Crystal, Space group, System, Theory, Remark, Result
AlTi2C, P63/mmc, -, DFT (r2SCAN), -, mean net atomic charge of Ti from Bader (QTAIM) analysis 1.42 e; mean net atomic charge of Al from Bader (QTAIM) analysis -0.82 e; mean net atomic charge of C from Bader (QTAIM) analysis -2.02 e
monoclinic P21/c Hf0.5Zr0.5O2 doped with 6.25% Ti on the cation sites, -, "in-plane lattice fixed to the polar phase's (111) plane at -2% biaxial strain, most stable orientation of this phase, one Hf15Zr15Ti2O64 special quasirandom structure", r²SCAN+rVV10, the monoclinic phase is strongly distorted, average AIM (Bader) charge of Ti 2.36 e; average AIM (Bader) charge of Hf 2.72 e; average AIM (Bader) charge of Zr 2.69 e; average AIM (Bader) charge of O -1.34 e
ZrO2 (Pca2₁) doped with Ti at 6.25% of the cation sublattice, -, "(001) thin film under -1% biaxial strain, one quasirandom Zr30Ti2O64 supercell", r²SCAN+rVV10, -, average AIM (Bader) charge of Ti 2.36 e; average AIM (Bader) charge of Zr 2.69 e; average AIM (Bader) charge of O -1.33 e
"Ti:HfO2 in the antipolar Pbca phase, 6.25 cation% Ti", -, "zero pressure, one Hf30Ti2O64 SQS", r²SCAN+rVV10, -, average AIM (Bader) charge of Ti 2.36 e; average AIM (Bader) charge of Hf 2.73 e; average AIM (Bader) charge of O -1.35 e
polar orthorhombic (Pca21) HfO2 with Ti on 6.25% of the cation sites, -, "clamped to the polar phase's (001) plane at +3% biaxial strain, in its own lowest orientation, one quasi-random Hf30Ti2O64 cell", r²SCAN+rVV10, -, average AIM (Bader) charge of Ti 2.36 e; average AIM (Bader) charge of Hf 2.73 e; average AIM (Bader) charge of O -1.36 e
monoclinic P21/c HfO2 doped with 12.5% Ti on the cation sites, -, "in-plane lattice fixed to the polar phase's (111) plane at 0% biaxial strain, most stable orientation of this phase, one Hf28Ti4O64 special quasirandom structure", r²SCAN+rVV10, the monoclinic phase is strongly distorted, average AIM (Bader) charge of Ti 2.37 e; average AIM (Bader) charge of Hf 2.73 e; average AIM (Bader) charge of O -1.34 e
antipolar orthorhombic (Pbca) Hf0.5Zr0.5O2 with Ti on 3.12% of the cation sites, -, "stress-free, one quasi-random Zr16Hf15TiO64 cell", r²SCAN+rVV10, -, average AIM (Bader) charge of Ti 2.36 e; average AIM (Bader) charge of Hf 2.73 e; average AIM (Bader) charge of Zr 2.69 e; average AIM (Bader) charge of O -1.35 e
Ti2CN, I41/amd, chemically ordered alloy, DFT (r2SCAN), -, mean net atomic charge of Ti from Bader (QTAIM) analysis 1.83 e; mean net atomic charge of C from Bader (QTAIM) analysis -1.90 e; mean net atomic charge of N from Bader (QTAIM) analysis -1.76 e
"Ti:ZrO2 in the antipolar Pbca phase, 18.8 cation% Ti", -, "zero pressure, one Zr26Ti6O64 SQS", r²SCAN+rVV10, -, average AIM (Bader) charge of Ti 2.35 e; average AIM (Bader) charge of Zr 2.69 e; average AIM (Bader) charge of O -1.31 e
monoclinic P21/c ZrO2 doped with 12.5% Ti on the cation sites, -, "in-plane lattice fixed to the polar phase's (001) plane at 0% biaxial strain, most stable orientation of this phase, one Zr28Ti4O64 special quasirandom structure", r²SCAN+rVV10, -, average AIM (Bader) charge of Ti 2.35 e; average AIM (Bader) charge of Zr 2.68 e; average AIM (Bader) charge of O -1.32 e
monoclinic P21/c HfO2 doped with 25% Ti on the cation sites, -, "zero pressure, one Hf24Ti8O64 SQS", r²SCAN+rVV10, -, average AIM (Bader) charge of Ti 2.35 e; average AIM (Bader) charge of Hf 2.72 e; average AIM (Bader) charge of O -1.31 e
polar orthorhombic (Pca21) HfO2 with Ti on 18.8% of the cation sites, -, "stress-free, one quasi-random Hf26Ti6O64 cell", r²SCAN+rVV10, -, average AIM (Bader) charge of Ti 2.35 e; average AIM (Bader) charge of Hf 2.73 e; average AIM (Bader) charge of O -1.33 e
TiB2, P6/mmm, -, DFT (r2SCAN), -, mean net atomic charge of Ti from Bader (QTAIM) analysis 1.54 e; mean net atomic charge of B from Bader (QTAIM) analysis -0.77 e
Hf0.5Zr0.5O2 (Pca2₁) doped with Ti at 25% of the cation sublattice, -, "zero pressure, one Hf12Zr12Ti8O64 SQS", r²SCAN+rVV10, -, average AIM (Bader) charge of Ti 2.35 e; average AIM (Bader) charge of Hf 2.73 e; average AIM (Bader) charge of Zr 2.69 e; average AIM (Bader) charge of O -1.31 e